At the r2SCAN+rVV10 level, NiBrCl2 (space group P2/m, No. 10) shows a volume per atom of 24 Å3/atom.
At the r2SCAN+U+rVV10 level, Mn4AsBr5 (space group I-4, No. 82) shows a volume per atom of 25 Å3/atom.
According to r2SCAN, WIrB4 (space group P-6m2, No. 187) has a volume per atom of 9 Å3/atom.
At the r2SCAN level, K6Fe2Ge5As7 (space group Cm, No. 8) shows a volume per atom of 26 Å3/atom.
According to r2SCAN, PbMnTeO6 (space group P312, No. 149) has a volume per atom of 14 Å3/atom.
At the r2SCAN level, GdMoC2 (space group Pnma, No. 62) shows a volume per atom of 13 Å3/atom.
According to r2SCAN, CaCoNi2 (space group R-3m) has a volume per atom of 15 Å3/atom.
According to r2SCAN, KRuO2F (space group I4_1/a, No. 88) has a volume per atom of 14 Å3/atom.